Q: What does DFT (r2SCAN) give for Ru at the Zn position in ilmenite-type ZnSnO3 (1 of 8 replaced)?
A: The a is 5.311 Å, the cell parameter along the c axis is 14.05 Å, the mean dopant-site bond length (CN = 6) is 2.139 Å and the change in average atomic volume is 0.368 %.

Q: What does DFT (r2SCAN) give for Mo at the Ni position in L12 MnNi3 (1 of 24 replaced) (remark: doubtful)?
A: The a is 3.565 Å, the mean dopant-site bond length (CN = 12) is 2.559 Å and the change in average atomic volume is 1.415 %.

Q: What does DFT (r2SCAN) give for AuAg2 in I41/amd?
A: The a is 4.125 Å and the cell parameter along the c axis is 24.47 Å.

Task: estimate the DFT (r2SCAN) result for F4 Fe1 Mg1 in C2/c.
Answer: a 6.850 Å, cell parameter along the b axis 10.85 Å, cell parameter along the c axis 4.913 Å, calculated density 3.878 g/cm³, mean nearest-neighbour distance 1.985 Å and β angle of the conventional unit cell 132.9 deg